First-principles data

At the r²SCAN level, Cs2Zn2F7 [Cmmm] shows a net spin moment of 0.00 Bohr magnetons per atom.